Calculated properties

Task: estimate the CCSD(T)//ωB97X-D3(BJ) result for the reaction MoFCl₅(g) + e⁻ → MoCl₅⁻(g) + F(g) (remark: not checked against measurements; some of this molecule's thresholds have a large triples correction).
Answer: minimum energy thermochemically required for the reaction at 0 K -1.39 eV